DFT results

At the EAM (force field) level, intermetallic AgAl<sub>4</sub> [No. 187] (under biaxial strain of -2% in the (11-20) plane) (remark: doubtful: it relaxed to a cell whose proportions differ from the given one's by over 8%) shows a strain-induced change in total energy of 5.981 meV atom⁻¹ and a mean in-plane stress σ<sub>∥</sub> (positive = tensile) of -2.819 GPa.